{"formula": "monoclinic HfO2", "sg": "P21/c", "case": "interstitial Ag, charge +2, spin 1/2, about Ci symmetry, nucleus: Hf with 7 O at 2.04 to 2.22 Å, 2.99 Å from the atom with the most spin, mean of 2 alike", "xc": "DFT-HSE06", "remark": "hardly checked against measurements for such a metal; the isotropic part lacks core polarization", "¹⁷⁷Hf A-tensor eigenvalue of smallest magnitude [MHz]": -5.51, "¹⁷⁷Hf HFC principal value A_ii (second largest in magnitude) [MHz]": -5.81, "¹⁷⁷Hf principal hyperfine coupling constant (largest in magnitude) [MHz]": -6.47}